First-principles data

formula; symmetry; system; theory; remark; CBM effective mass [mₑ]
MgSnO3; P4mm; on the lattice of MgTiO3; DFT-LDA; -; 0.26
Rb2KCu3P2; R-3m, No. 166; -; vdW-DF3-opt2; -; 0.45
HP1-SiS2; -; -; r²SCAN+D3(BJ); -; 0.56
BaTiPb2O6; F-43m, No. 216; -; r2SCAN meta-GGA; -; 0.36
CaOF; C2/m; +3.6% biaxial strain in the (001) plane, other dimensions held; DFT-LDA; -; 1.03
KNaCdSnS4; I-4, No. 82; -; LAK; -; 0.32
C8H14O4; P1, No. 1; -1% biaxial strain in the (010) plane; HSE06+D3(BJ); doubtful: the cell may not be fully relaxed; 6.15
PbGeBr4; P2/m, No. 10; -; DFT-LDA; -; 0.32
B2PAs; I-42d, No. 122; -0.8% uniaxial strain along [001]; HSE06 hybrid DFT; -; 0.29
KYZnCl6; P312, No. 149; -; DFT (PBEsol); -; 0.74
Tl2ZnF4; I4/mmm, No. 139; -; TASK; -; 0.53
beta-TeO3; -; -0.8% uniaxial strain along [0001]; DFT (PBEsol); -; 0.50
Sr2MgH6; P-3m1, No. 164; +1% uniaxial strain along [11-20]; vdW-DF-cx; doubtful; 0.41
CdB2O4; I4/m, No. 87; on the lattice of MgB2O4; r²SCAN+D3(BJ); -; 0.54
gamma-nitrogen (N); -; -; HSE06+D3(BJ); -; 1.12
C5H8F4N2O; C2/c, No. 15; +0.75% biaxial strain in the (001) plane; rVV10; doubtful; 3.03